Task: estimate the DFT (r2SCAN) result for orthorhombic Ba1 Ni1 (Cmcm, #63).
Answer: Fermi-level DOS projected onto Ba 5d orbitals (per eV per Ba atom) 0.35 and Fermi-level DOS projected onto Ni 3d orbitals (per eV per Ni atom) 0.43

Q: What does DFT (r2SCAN) give for monoclinic Fe1 Ge2 Sc2 (C2/m, #12)?
A: The Fermi-level DOS projected onto Sc 3d orbitals (per eV per Sc atom) is 0.51, the Fermi-level DOS projected onto Fe 3d orbitals (per eV per Fe atom) is 0.58, the Fermi-level DOS projected onto Ge 4s orbitals (per eV per Ge atom) is 0.008 and the Fermi-level DOS projected onto Ge 4p orbitals (per eV per Ge atom) is 0.11.

Q: What does DFT (r2SCAN) give for Sr2RhPdSn4 (Amm2)?
A: The Fermi-level DOS projected onto Sr 4d orbitals (per eV per Sr atom) is 0.30, the Fermi-level DOS projected onto Rh 4d orbitals (per eV per Rh atom) is 0.47, the Fermi-level DOS projected onto Pd 4d orbitals (per eV per Pd atom) is 0.18, the Fermi-level DOS projected onto Sn 5s orbitals (per eV per Sn atom) is 0.060 and the Fermi-level DOS projected onto Sn 5p orbitals (per eV per Sn atom) is 0.35.

Q: What does DFT (r2SCAN) give for Ir4PtIn5 (P4/mmm)?
A: The Fermi-level DOS projected onto Pt 5d orbitals (per eV per Pt atom) is 0.27, the Fermi-level DOS projected onto Ir 5d orbitals (per eV per Ir atom) is 0.37, the Fermi-level DOS projected onto In 5s orbitals (per eV per In atom) is 0.022 and the Fermi-level DOS projected onto In 5p orbitals (per eV per In atom) is 0.14.

Task: estimate the DFT (r2SCAN) result for monoclinic Al2 Ni8 Sb1 (C2/m, #12).
Answer: Fermi-level DOS projected onto Ni 3d orbitals (per eV per Ni atom) 0.87, Fermi-level DOS projected onto Al 3p orbitals (per eV per Al atom) 0.28, Fermi-level DOS projected onto Sb 5s orbitals (per eV per Sb atom) 0.088 and Fermi-level DOS projected onto Sb 5p orbitals (per eV per Sb atom) 0.30

Q: What does DFT (r2SCAN) give for orthorhombic Au1 Cr2 Pd6 (Fmmm, #69)?
A: The Fermi-level DOS projected onto Cr 3d orbitals (per eV per Cr atom) is 1.31, the Fermi-level DOS projected onto Pd 4d orbitals (per eV per Pd atom) is 0.77 and the Fermi-level DOS projected onto Au 5d orbitals (per eV per Au atom) is 0.25.

Task: estimate the DFT (r2SCAN) result for tetragonal In1 Pd6 V1 (P4/mmm, #123).
Answer: Fermi-level DOS projected onto V 3d orbitals (per eV per V atom) 1.22, Fermi-level DOS projected onto Pd 4d orbitals (per eV per Pd atom) 0.47, Fermi-level DOS projected onto In 5s orbitals (per eV per In atom) 0.039 and Fermi-level DOS projected onto In 5p orbitals (per eV per In atom) 0.097

Task: estimate the DFT (r2SCAN) result for orthorhombic Au1 Eu2 In4 Pd1 (Amm2, #38).
Answer: Fermi-level DOS projected onto Eu 5d orbitals (per eV per Eu atom) 0.51, Fermi-level DOS projected onto Eu 4f orbitals (per eV per Eu atom) 0.83, Fermi-level DOS projected onto Pd 4d orbitals (per eV per Pd atom) 0.14, Fermi-level DOS projected onto Au 5d orbitals (per eV per Au atom) 0.066, Fermi-level DOS projected onto In 5s orbitals (per eV per In atom) 0.057 and Fermi-level DOS projected onto In 5p orbitals (per eV per In atom) 0.40

Q: What does DFT (r2SCAN) give for LaNiGe2 (Cmcm)?
A: The Fermi-level DOS projected onto La 5d orbitals (per eV per La atom) is 0.48, the Fermi-level DOS projected onto La 4f orbitals (per eV per La atom) is 0.088, the Fermi-level DOS projected onto Ni 3d orbitals (per eV per Ni atom) is 0.55, the Fermi-level DOS projected onto Ge 4s orbitals (per eV per Ge atom) is 0.042 and the Fermi-level DOS projected onto Ge 4p orbitals (per eV per Ge atom) is 0.26.

Q: What does DFT (r2SCAN) give for tetragonal Au6 Mn1 Sn1 (P4/mmm, #123)?
A: The Fermi-level DOS projected onto Mn 3d orbitals (per eV per Mn atom) is 0.30, the Fermi-level DOS projected onto Au 5d orbitals (per eV per Au atom) is 0.10, the Fermi-level DOS projected onto Sn 5s orbitals (per eV per Sn atom) is 0.12 and the Fermi-level DOS projected onto Sn 5p orbitals (per eV per Sn atom) is 0.65.

Task: estimate the DFT (r2SCAN) result for trigonal Cr1 Mo1 W1 (P3m1, #156).
Answer: Fermi-level DOS projected onto W 5d orbitals (per eV per W atom) 0.28, Fermi-level DOS projected onto Mo 4d orbitals (per eV per Mo atom) 0.31 and Fermi-level DOS projected onto Cr 3d orbitals (per eV per Cr atom) 0.60

Q: What does DFT (r2SCAN) give for orthorhombic In2 La3 Sc1 (Cmmm, #65)?
A: The Fermi-level DOS projected onto La 5d orbitals (per eV per La atom) is 0.83, the Fermi-level DOS projected onto La 4f orbitals (per eV per La atom) is 0.10, the Fermi-level DOS projected onto Sc 3d orbitals (per eV per Sc atom) is 1.28, the Fermi-level DOS projected onto In 5s orbitals (per eV per In atom) is 0.019 and the Fermi-level DOS projected onto In 5p orbitals (per eV per In atom) is 0.44.

Task: estimate the DFT (r2SCAN) result for Ti4Mo2Zn3C3 (C2/c).
Answer: Fermi-level DOS projected onto Ti 3d orbitals (per eV per Ti atom) 1.22, Fermi-level DOS projected onto Mo 4d orbitals (per eV per Mo atom) 0.97, Fermi-level DOS projected onto Zn 3d orbitals (per eV per Zn atom) 0.026 and Fermi-level DOS projected onto C 2p orbitals (per eV per C atom) 0.090

Q: What does DFT (r2SCAN) give for orthorhombic Mo1 Ti6 Zn5 (Cmmm, #65)?
A: The Fermi-level DOS projected onto Ti 3d orbitals (per eV per Ti atom) is 1.31, the Fermi-level DOS projected onto Mo 4d orbitals (per eV per Mo atom) is 0.23 and the Fermi-level DOS projected onto Zn 3d orbitals (per eV per Zn atom) is 0.020.

Task: estimate the DFT (r2SCAN) result for rhombohedral Ag2 Cu9 La1 (R-3m, #166).
Answer: Fermi-level DOS projected onto La 5d orbitals (per eV per La atom) 0.89, Fermi-level DOS projected onto La 4f orbitals (per eV per La atom) 0.10, Fermi-level DOS projected onto Cu 3d orbitals (per eV per Cu atom) 0.11 and Fermi-level DOS projected onto Ag 4d orbitals (per eV per Ag atom) 0.033

Task: estimate the DFT (r2SCAN) result for hexagonal Pd3 Y2 Zn1 (P63/mmc, #194).
Answer: Fermi-level DOS projected onto Y 4d orbitals (per eV per Y atom) 0.79, Fermi-level DOS projected onto Pd 4d orbitals (per eV per Pd atom) 0.20 and Fermi-level DOS projected onto Zn 3d orbitals (per eV per Zn atom) 0.010

Task: estimate the r2SCAN+rVV10 result for hexagonal Am3 Bi1 (P63/mmc, #194).
Answer: Fermi-level DOS projected onto Am 6d orbitals (per eV per Am atom) 0.69, Fermi-level DOS projected onto Am 5f orbitals (per eV per Am atom) 0.37, Fermi-level DOS projected onto Bi 6s orbitals (per eV per Bi atom) 0.049 and Fermi-level DOS projected onto Bi 6p orbitals (per eV per Bi atom) 0.15

Q: What does DFT (r2SCAN) give for cubic In2 Pd1 Pt1 (Fm-3m, #225)?
A: The Fermi-level DOS projected onto Pd 4d orbitals (per eV per Pd atom) is 0.21, the Fermi-level DOS projected onto Pt 5d orbitals (per eV per Pt atom) is 0.23, the Fermi-level DOS projected onto In 5s orbitals (per eV per In atom) is 0.078 and the Fermi-level DOS projected onto In 5p orbitals (per eV per In atom) is 0.26.

Task: estimate the DFT (r2SCAN) result for hexagonal Ge2 Pd1 Y6 (P-62m, #189).
Answer: Fermi-level DOS projected onto Y 4d orbitals (per eV per Y atom) 0.72, Fermi-level DOS projected onto Pd 4d orbitals (per eV per Pd atom) 0.17, Fermi-level DOS projected onto Ge 4s orbitals (per eV per Ge atom) 0.022 and Fermi-level DOS projected onto Ge 4p orbitals (per eV per Ge atom) 0.30

Q: What does DFT (r2SCAN) give for hexagonal In3 Sr1 Y5 (P63/mcm, #193)?
A: The Fermi-level DOS projected onto Sr 4d orbitals (per eV per Sr atom) is 0.21, the Fermi-level DOS projected onto Y 4d orbitals (per eV per Y atom) is 0.61, the Fermi-level DOS projected onto In 5s orbitals (per eV per In atom) is 0.006 and the Fermi-level DOS projected onto In 5p orbitals (per eV per In atom) is 0.15.

Q: What does DFT (r2SCAN) give for monoclinic Fe2 Ni5 Pt4 (C2/m, #12)?
A: The Fermi-level DOS projected onto Fe 3d orbitals (per eV per Fe atom) is 0.57, the Fermi-level DOS projected onto Ni 3d orbitals (per eV per Ni atom) is 0.98 and the Fermi-level DOS projected onto Pt 5d orbitals (per eV per Pt atom) is 0.53.

Q: What does DFT (r2SCAN) give for CoNi4Al5 (P4/mmm)?
A: The Fermi-level DOS projected onto Co 3d orbitals (per eV per Co atom) is 0.51, the Fermi-level DOS projected onto Ni 3d orbitals (per eV per Ni atom) is 0.44 and the Fermi-level DOS projected onto Al 3p orbitals (per eV per Al atom) is 0.21.

Q: What does r2SCAN+rVV10 give for orthorhombic Ba3 Zn1 (Cmcm, #63)?
A: The Fermi-level DOS projected onto Ba 5d orbitals (per eV per Ba atom) is 0.78 and the Fermi-level DOS projected onto Zn 3d orbitals (per eV per Zn atom) is 0.004.

Task: estimate the r2SCAN+rVV10 result for tetragonal Ac1 O1 Tl2 (P4/nmm, #129).
Answer: Fermi-level DOS projected onto Ac 6d orbitals (per eV per Ac atom) 0.17, Fermi-level DOS projected onto Ac 5f orbitals (per eV per Ac atom) 0.044, Fermi-level DOS projected onto Tl 6s orbitals (per eV per Tl atom) 0.049, Fermi-level DOS projected onto Tl 6p orbitals (per eV per Tl atom) 0.39 and Fermi-level DOS projected onto O 2p orbitals (per eV per O atom) 0.027